formula & system & method & remark & mean cation-only coordination number of N & avg. bond length (N) [angstrom] & mean N Bader charge [e] & shortest N–V_O distance [angstrom] & nearest-neighbor N–N distance [angstrom] & shortest distance from O vacancy to N [Å] \\
\hline
free-standing TiO2(110) thin film (rutile, P42/mnm, 6 cation layers) & 2×1 cell, bare, doped with 2 N for O and 1 O vacancy per 38 Å² cell, dopants in the middle layers & r2SCAN+rVV10 & not checked against measurements & 3 & 1.875 & -1.36 & 2.44 & 2.96 & 3.98 \\